Simulation summary

Compound	Symmetry	Functional	Remark	Result
Sr2MnIr4Ge3	P-4m2	r2SCAN	-	plasma frequency 2.70 eV; rms Fermi velocity 3.93 ×10⁵ m/s; resistivity times mean free path 27.9 ×10⁻¹⁶ Ω m²; lowest plasma frequency 2.67 eV; highest plasma frequency 2.75 eV; resistivity times mean free path along best axis 26.4 ×10⁻¹⁶ Ω m²
La6Sn2C	Fm-3m	r2SCAN	-	formation energy -0.58 eV per atom
RbKZn2Br6	C2/c	r²SCAN+rVV10	-	formation energy -1.38 eV per atom
NaCu3MnS4	P-43m	r2SCAN	-	interband ε2 (0.5 eV) 22; interband ε2 (0.75 eV) 5.6; interband ε2 (1 eV) 5.2; interband ε2 (1.25 eV) 2.7; interband ε2 (1.5 eV) 0.97; interband ε2 (2 eV) 2.1
Zr4Au3	I4/mmm	r2SCAN	-	mean Bader charge (Au) -1.23 e
Sc5CoNi2In2	P4/mbm	r2SCAN	-	largest spin moment within a sphere 1.28 μB; mean spin splitting in the top 1 eV of filled states 0.022 eV; mean spin splitting in the bottom 1 eV of empty states 0.015 eV; largest spin polarisation of a current 0.0 %; best other order less best altermagnet 2.3 meV per magnetic atom
Sr2Zn15Ga2	R-3m	r2SCAN	-	electrons per atom (filled shells, Zn 3d) 10; band centre from the Fermi level (filled shells, Zn 3d) -7.74 eV; electrons per atom (filled shells, Ga 4s) 1.5; band centre from the Fermi level (filled shells, Ga 4s) -6.45 eV; electrons per atom (filled shells, Ga 4p) 3.3; band centre from the Fermi level (filled shells, Ga 4p) -3.63 eV
CrNi6Cu	P4/mmm	r2SCAN	-	mean spins within spheres (Cr) 2.37 μB
Hf2SnC	R3m	r2SCAN	-	field gradient Vzz (Sn) -28.7 ×10²¹ V/m²; field gradient's asymmetry (Sn) 0.00; field gradient Vzz (C) 0.08 ×10²¹ V/m²; field gradient's asymmetry (C) 0.00
CoPtS4	C2/m	r²SCAN+rVV10	-	volume 16.4 Å³ per atom
pyroxene NaGe2VO6	-	r²SCAN+U	-	hole mass (at 5° from [10−1]) 16 m_e; hole mass (along b) 27 m_e; hole mass (at 28° from [101]) 31 m_e
ScSI	Pmmn	r²SCAN+rVV10	-	hole mass (along a) 0.23 m_e; hole mass (along b) 1.0 m_e; hole mass (along c) 1.3 m_e
LaCo2Zn9	I4_1/amd	r2SCAN	-	volume 15.2 Å³ per atom
Mn5Co6Al	Cmmm	r2SCAN	-	elastic constant (C11) 397 GPa; elastic constant (C12) 65.5 GPa; elastic constant (C13) 149 GPa; elastic constant (C22) 398 GPa; elastic constant (C23) 145 GPa; elastic constant (C33) 320 GPa
MnCo3Ga2	P-3m1	r2SCAN	-	magnetic moment 0.00 μB per atom
Ti2GeSi3	C2221	r2SCAN	metallic, and in good metals electrons carry most of the heat	electronic thermal conductivity by Wiedemann Franz at 300 K 58 W/(m K); bulk over shear modulus 1.25; longitudinal sound speed 7.78 km/s; transverse sound speed 4.84 km/s; mean sound speed 5.34 km/s; Debye temperature 653 K; minimum lattice thermal conductivity 1.6 W/(m K)